DFT results

Within PBE0-D3(BJ)//ωB97X-D3(BJ), the gas-phase dissociative electron attachment e⁻ + SiMe3(O2CH) → SiMe3⁻ + O2CH (remark: not checked against measurements) is found to have a thermochemical threshold at 0 K of 4.38 eV.
bond scission in CH2CHC* yielding CHCHC* + H* on Si-terminated TiSi(210) (axes chosen so that b < c < a) was studied in optB88-vdW//rev-vdW-DF2 (remark: not checked against measurements), where its energy of reaction with all species adsorbed separately equals 0.19 eV.
An O atom (bonded to 3 In and 1 Ga; 3.97 Å from the defect) at an O vacancy holding one H (charge +1; as H on metal; the missing O was bonded to 2 In and 1 Zn; nearest metals Zn at 1.8 Å, In at 2.0 Å, In at 2.3 Å, In at 3.3 Å and Zn at 3.5 Å) in amorphous In-Ga-Zn oxide (In:Ga:Zn = 2:1:3) was studied in r2SCAN (remark: such values missed their lab check; a learned potential made the glass), where its ¹⁷O quadrupolar coupling constant C_Q equals 2.65 MHz and its EFG asymmetry parameter η equals 0.50.
an N vacancy near the SiO2/GaN interface, polar faces of GaN (5.9 Å into the GaN from interface 2, the N face, (000-1), of GaN against SiO2, at a site bonded to 4 Ga) was studied in HSE06 (remark: one site in one model; not converged with the cell's size; an unsure charge correction; this method missed its lab check; includes rebonding), where its 1D configuration coordinate offset ΔQ, charge states +3/+1 equals 10.8 amu^½ Å.